DFT results

The point defect V_W[0] (site 2 of 2) in Ta₂W₃C₅ in #38 (30-atom host supercell, chemical potentials taken from the elemental phases) was studied in LDA (remark: doubtful: it includes the strain energy of another functional's geometry), where its formation energy equals 5.7 eV.

The point defect K_Sr in SrMg₅Bi₄ in #164 (1 of 4 replaced) was studied in HSE06, where its calculated E_LUMO − E_HOMO equals 0.000 eV.